Calculated properties

At the LAK + defect scattering theory level, Pt on V's site in VSi2 (P6222) (remark: not checked against measurements; only the initial slope, as a whole at.% may add far less) shows a Δρ0,avg/c in the dilute limit of 74.9 μΩ cm per at.%. At the HISS level, V_O near the a-HfO2/a-In3GaZn2O8 interface (mixed Ga/In/Zn coordination (1/1/1), 5.5 Å inside a-In3GaZn2O8 from interface 2) (remark: one site in one model; shallow levels aren't counted; a nearby site is lower; a lower state of another sort isn't counted; a lower structure may be missing) shows a stable charge state at the VBM of amorphous In3GaZn2O8 of 2 e and a stable charge state with the Fermi level at the conduction band minimum of a-In3GaZn2O8 of 0.00 e. According to DFT-r2SCAN, charge-compensated Al-doped tetragonal ZrO2 (P42/nmc) with Al on 6.25% of cation sites and vacancies on 1.56% of O sites (Zr30Al2O63 SQS supercell, one configuration, matched to the polar phase's (111) plane at +1% biaxial strain, own lowest-energy orientation) (remark: not checked against measurements) has a min(apc, bpc, cpc) of 5.088 Å, an intermediate pseudo-cubic cell parameter of 5.092 Å and a largest pseudocubic lattice parameter of 5.239 Å. At the r²SCAN+rVV10 level, m-ZrO2 (P21/c) with 12.5 cat.% Ge clustered on adjacent cation sites (no applied stress or strain, modeled with a Zr28Ge4O64 cell) (remark: not checked against measurements; the monoclinic phase is strongly distorted) shows an energy relative to the polar o-phase (Pca2_1) of -6.6 meV per formula unit. At the rev-vdW-DF2//r²SCAN+rVV10 level, the ligand transfer O* + SO2Cl2 → O-SO2Cl* + Cl*, which hands Cl to a top Hf atom (originally bonded to 5 O) on pristine amorphous HfO2 surface (1.19 nm² surface cell) (remark: not checked against measurements; one patch of a glass that a learned potential made; this method's largest rise lies between other states) shows an activation barrier relative to the adsorbed state of 0.35 eV, a TS energy relative to separated reactants of -0.44 eV, an Eb,rev of 2.14 eV and an overall barrier height, max(Ej − Ei) for state j after state i of 0.43 eV. According to r²SCAN-D4//ωB97X-D3(BJ), the gas-phase reaction MoOCl4 + Si(OOH)(OSiH3)3 → Mo(OOSi(OSiH3)3)(OH)Cl4 (second reactant: a molecular model of a hydroperoxide; surface modeled: silica) (remark: not checked against measurements; another of the model's groups binds in the highest saddle, which may lie too low) has a ΔH‡ (298 K, singlet path, vs. separated reactants) of 73.4 kJ/mol. At the DFT-r2SCAN level, H interstitial in amorphous Ga2O3 (independent structural model 2 with 180 atoms) (remark: a learned potential made the glass; not checked against measurements; the RPA puts such levels lower in energy) shows a (+1/-1) CTL below the CBM (minimum-energy site for each charge, hydridic H only at -1) of -0.12 eV and an EC − ε(+1/-1) with each charge state at its lowest-energy site of -0.12 eV. At the HSE06 on r²SCAN geometries level, an In atom (bonded to 6 O; 2.68 Å from the defect) at interstitial H (charge -1; as a hydroxyl; nearest metals Zn at 2.6 Å, In at 2.6 Å, In at 2.7 Å, Ga at 2.8 Å and Ga at 3.1 Å) in a-In–Ga–Zn–O with cation ratio In:Ga:Zn = 4:2:3 (remark: such values missed their lab check, which had only other elements; a learned potential made the glass; it may ionize in a larger cell; metals trap two of the electrons, and in HSE06 such forms are almost never as stable as charge +1) shows a C_Q(¹¹⁵In) of 136 MHz. At the DFT-r2SCAN level, polar orthorhombic (Pca21) ZrO2 with Ta on 12.5% of the cation sites and compensating vacancies on 3.12% of the cation sites (stress-free, one quasi-random Zr27Ta4O64 cell, single domain, axis 1 the long one and 3 along the polarization as counted from fluorite) (remark: not checked against measurements) shows an elastic constant C11 of 321 GPa, an elastic constant C22 of 362 GPa, an elastic constant C33 of 352 GPa, an elastic constant C23 of 115 GPa, an elastic constant C13 of 91 GPa and an elastic constant C12 of 121 GPa. At the HSE06 on r²SCAN geometries level, the intrinsic I1 fault on the (0001) plane in InP (P63mc) (spacing between periodic images d = 51 Å) shows a calculated band gap of the perfect crystal of 1.416 eV. According to r²SCAN+rVV10, a 2-atom Ta cluster on bare MgO(100) (lowest form found, unreacted with the surface) (remark: this method missed its lab check) has a cluster binding energy per atom vs. separated adatoms on the surface (positive = bound) of 1.89 eV, a reaction energy for cluster(N) → cluster(N−1) + isolated adatom, all adsorbed of 3.78 eV, a formation energy per atom with respect to bulk metal of 4.47 eV and an E_bind per atom, free-atom reference (positive = stable) of 3.84 eV. At the DFT-HSE06 level, W on Ga's site with added H near the interface of amorphous SiO2 on amorphous InGaZnO4 (2.7 Å into the amorphous InGaZnO4 from interface 1) (remark: one site in one model; one charge is only metastable; the glass itself may hold the carrier; the passivant doesn't stay bonded at the defect; includes a wider rearrangement of the stack; an unsure charge correction; its depth differs with its charge; this method missed its lab check) shows a thermodynamic transition level ε(+4/+2) relative to the valence band maximum of amorphous InGaZnO4 of 3.25 eV and a thermodynamic transition level ε(+4/+1) relative to the valence band maximum of amorphous InGaZnO4 of 3.09 eV. At the RPBE//rev-vdW-DF2 level, the reaction CF2* → CF* + F* on Rh(211) shows an intrinsic activation energy of the surface step, from the adsorbed reactant of 0.87 eV. At the r²SCAN+rVV10 level, the 6-cation-layer α-Al2O3(0001) slab (corundum, R-3c) in vacuum (pristine surface, indexed using lattice parameters 4.8, 4.8 and 13.0 Å) (remark: not checked against measurements) shows a tensile surface stress along the 4.75 Å in-plane lattice vector (compression negative) of -4.46 N/m, a surface stress τ transverse to the 4.75 Å unit-cell edge (τ > 0 tensile) of -4.45 N/m and a shear surface stress abs(f12) (axis 1 along the 4.75 Å lattice vector) of 0.00 N/m. At the DFT-r2SCAN level, hydrogen in an interstitial position in β-Si3N4 (P63/m) (charge -1, atom: Si with 1 H at 1.59 Å and 4 N at 1.74 to 1.85 Å, 1.6 Å from the defect) shows a ground-state partial charge on silicon from Bader analysis of 3.08 e and a change in Si Bader charge relative to the perfect crystal of 0.00 e. According to PW6B95-D3(BJ)//ωB97X-D3(BJ), the gas-phase silylation Rh(CH2CHCH2)3 + SiH4 → Rh(CH2CHCH2)2(SiH3) + CH3CHCH2 (remark: not checked against measurements; part of the path wasn't followed, so the barrier may be higher) has a ΔH‡ (298 K, singlet path, vs. separated reactants) of 57.0 kJ/mol. At the LAK on r²SCAN geometries level, a Ga atom (neighbours O at 1.81, 1.82 and 1.92 Å; H at 1.65 Å; nearest metal In at 3.14 Å; 1.65 Å from the defect) at an O vacancy holding one H (charge +1; as H on metal; the missing O was bonded to 2 In and 1 Ga; nearest metals Ga at 1.7 Å, In at 2.0 Å, In at 2.4 Å, Ga at 3.3 Å and Zn at 3.8 Å) in amorphous InGaZnO4 of low density (4.75 g/cm³) (remark: such values missed their lab check; a learned potential made the glass) shows a nuclear quadrupole coupling constant C_Q of ⁷¹Ga of 22.1 MHz and a quadrupolar asymmetry parameter ηQ of 0.48. According to PBE0-D3(BJ), the gas-phase reaction [Mo(NH2)4]2 → 2 Mo(NH2)4 (remark: not checked against measurements; the functionals disagree widely) has a dissociation enthalpy at 298 K of 221.5 kJ/mol and an entropy change of the reaction at 298 K and 1 bar of 215 J/(mol K). At the r²SCAN+rVV10 level, an O atom (bonded to H and C, and to Ru of the surface) of intact adsorbed iPrOH on bare RuAl(110) (coverage 1.00 per nm²) shows an O-H bond distance of 0.97 Å, an O-C bond distance of 1.46 Å, an O–Ru(surf) bond length of 2.26 Å and a height h above the top non-H atom of the adsorbate-free slab of 2.4 Å. At the r²SCAN+rVV10 level, the reaction Cl* + H* → HCl(g) (recombinative desorption) at neighbouring atoms of two dimers in one row (Si-Cl and Si-H) on otherwise clean Si(001)-2×1 with one As atom as the first atom's dimer partner (2.36 nm² surface cell) shows a ZPE correction to the reaction energy, with separated products as the final state of -0.08 eV. According to RPBE on r²SCAN geometries, Fe on Sc's site at the coherent twin boundary on (111) in Al3Sc (Pm-3m) (remark: not checked against measurements; the reference site may not be converged) has a segregation energy at the site closest to the fault plane (negative = bound) of 0.017 eV and a ΔE_seg (most favorable site near the fault, negative = segregation favored) of -0.169 eV. At the rev-vdW-DF2//r²SCAN+rVV10 level, an inhibitor layer of bis(dimethylamino)dimethylsilane (bound by SiMe2(NMe2)2 → SiC6H17N2* + ½ H2) on bare cobalt(0001) (1.47 nm² supercell) (remark: r2SCAN+rVV10 missed its lab check on layers' densities and losses; another form might fill its gaps) shows a saturation coverage, until sites run out or further molecules gain over 0.5 eV less than the first of 1.4 molecules per nm². At the HSE06 ΔSCF on r²SCAN+rVV10 geometries level, an O atom (in a molecule with no bond to the surface; bonded to C; accepting an H bond from O) of intact adsorbed acetic acid on Si(100)-(2×1):H,OH with one of each on every dimer and all OH along the same edge of the row (adsorption density 0.85 nm⁻²) (remark: not checked against measurements; at best metastable, as a reacted form is lower) shows an O 1s XPS chemical shift referenced to the O atom bonded to C in the free AcOH molecule of -1.57 eV. At the PBE0-D3(BJ)//ωB97X-D3(BJ) level, gaseous AlH2Et (name: ethyldihydridoaluminium) shows a vertical ionisation energy (VIE) of 9.65 eV and an AIE of 8.75 eV.